Calculated properties

- rearranged form of α-cristobalite SiO2(101) with NH2, recoil ejection of Si(NH2) from the surface, Si(NH₂) with 3 Si-O bonds to the surface given 25.7 eV of translational energy straight out along the normal, its Si starting 2.35 Å under the highest atom, single run in a 1.63 nm² cell at 0 K: r2SCAN molecular dynamics sphere-integrated magnetic moment on the Si(NH₂) fragment after 5.1 fs 0.00 μ_B, sphere-integrated magnetic moment on the Si(NH₂) fragment after 10.35 fs 0.00 μ_B, sphere-integrated magnetic moment on the Si(NH₂) fragment after 16.9 fs 0.27 μ_B, sphere-integrated magnetic moment on the Si(NH₂) fragment after 24.75 fs 0.23 μ_B, sphere-integrated magnetic moment on the Si(NH₂) fragment after 33.48 fs 0.08 μ_B, sphere-integrated magnetic moment on the Si(NH₂) fragment after 43.61 fs 0.00 μ_B